- La2Rh3PdAs4 (P-4m2): DFT (r2SCAN) electrons per atom (filled shells, Pd 4d) 9.2, band centre from the Fermi level (filled shells, Pd 4d) -3.41 eV, electrons per atom (filled shells, As 4s) 1.5, band centre from the Fermi level (filled shells, As 4s) -11.76 eV, electrons per atom (filled shells, As 4p) 3.4, band centre from the Fermi level (filled shells, As 4p) -4.04 eV
- RhIrGaAl (P4mm): DFT (r2SCAN) resistivity times mean free path along worst axis 21.0 ×10⁻¹⁶ Ω m²